{"compound": "VHf3TaS10", "space_group": "P3m1", "system": "neutral V-on-Hf antisite (site 1 of 3), 45-atom cell", "method": "r2SCAN meta-GGA", "mean density of states in a window of roughly ±0.4 eV centred on E_F [states/eV per atom]": 0.337, "spin polarization near the Fermi level [%]": 60.11, "net spin magnetisation per cell [μB]": 5.145, "maximum site-projected spin moment [μB]": 1.276}